Within r²SCAN+rVV10, Mg(OH)Br(0001) (P3̄m1, No. 164) is found to have an E_surf of 0.11 J/m2. The (10-17) surface of K2Na2Sn2Sb2IBr (R3m) was studied in r²SCAN+rVV10 (remark: may be polar), where its E_surf equals 0.44 J/m2. Within r2SCAN meta-GGA, the (101) surface of ZrCuSiAs-type LaZnAsO (P4/nmm) is found to have an E_surf of 0.85 J/m2. ScIn₄S₇(100) (C2/m, No. 12) was studied in r²SCAN+rVV10, where its E_surf equals 0.40 J/m2. Within r2SCAN meta-GGA, Cu₄Te₅Se(010) (Pmmn, No. 59) is found to have an E_surf of 0.25 J/m2. Within r²SCAN+rVV10, Cs₃RbTe₃S₃(011̄) (P1, No. 1) is found to have an E_surf of 0.27 J/m2. FeCo₂Si₆(102) (I4/mmm, No. 139) was studied in r2SCAN meta-GGA, where its E_surf equals 1.73 J/m2. Within r2SCAN meta-GGA, Bi₂O(SeO₄)₂(203̄) (C2/m, No. 12) is found to have an E_surf of 0.32 J/m2. The (103) surface of Pr2BC2 (I4/mmm) was studied in r2SCAN meta-GGA, where its E_surf equals 1.28 J/m2. Within r2SCAN meta-GGA, the (10-10) surface of CrTc2C2 (P63/mmc) (no spin) is found to have an E_surf of 3.30 J/m2. Fe₂Al₃Si(311) (Fd3̄m, No. 227) was studied in r2SCAN meta-GGA, where its E_surf equals 1.71 J/m2. HfCuSi(210) (Pnma, No. 62) was studied in DFT (PBEsol), where its E_surf equals 1.98 J/m2.